Calculated properties

## 4H-SiC (space group P63mc), interstitial Mo, 4H polytype, charge +2, spin 1, about Cs symmetry, nucleus: Mo with 6 C at 2.13 to 2.30 Å and 6 Si at 2.20 to 2.57 Å, part of the defect and with the most spin
HSE06 hybrid DFT results
remark: transition-metal guests' couplings missed their lab check; the ground state is unsure; the orbital term is left out, and may be large
⁹⁵Mo principal hyperfine coupling constant of smallest magnitude: 33.3 MHz
⁹⁵Mo principal hyperfine coupling constant of intermediate magnitude: 59.0 MHz
largest-magnitude principal value of the ⁹⁵Mo hyperfine tensor: 67.0 MHz
core-polarization contribution to the isotropic ⁹⁵Mo hyperfine constant: 10.4 MHz